Computed values

| crystal | symmetry | case | functional | calculated band gap [eV] |
|---|---|---|---|---|
| orthorhombic Cd3Zn2S5 | Imm2 | - | LDA | 1.3 |
| tetragonal CuAgB2F10 | P4 | - | HSEsol | 0.0 |
| (110)-oriented tetragonal FeZn surface | P4/mmm | 10.7 Å thick film | HSE06 | 0.0 |
| (110)-oriented monoclinic ZnGa4Al5 surface | P2/m | 8.1 Å thick film | HSEsol | 0.0 |
| (010)-oriented orthorhombic K2AgVS4 surface | Fddd | 16.1 Å thick film | HSE06 | 1.8 |
| tetragonal Ti2Nb2Mo2CoCu | P-4m2 | - | HSE06 | 0.0 |
| rhombohedral PtNi2Si4 | R-3m | - | HSE06 | 0.0 |
| (110)-oriented cubic Cs3CoH6 surface | Fm-3m | 9.3 Å thick film | r2SCAN | 1.2 |